DFT results

Within transition-state theory on rev-vdW-DF2//r2SCAN+rVV10, the reaction Ge2H6(g) → GeH3* + GeH3* (dissociative adsorption) at the two atoms of the upper terrace's last dimer (bare Si and bare Si) on otherwise H-covered Si(001)-(2×1) with SB steps (rebonded) (slab model with a 4.73 nm² lateral cell) (remark: r2SCAN+rVV10 missed its lab check on barriers) is found to have a log10 of the rate of crossing the barrier in s⁻¹ (from the gas at 1 Torr, per free site, 400 °C) of 0.7, a log10 of the rate of crossing the barrier in s⁻¹ (from the gas at 1 Torr, per free site, 600 °C) of 0.9, a log10 of the rate of crossing the barrier in s⁻¹ (from the gas at 1 Torr, per free site, 800 °C) of 1.1, a log10 of the rate of crossing the barrier in s⁻¹ (from the gas at 1 Torr, per free site, 1000 °C) of 1.2, a log10 of the rate constant of crossing the barrier in s⁻¹ (from the adsorbed state, 400 °C) of 9.3 and a log10 of the rate constant of crossing the barrier in s⁻¹ (from the adsorbed state, 600 °C) of 10.0.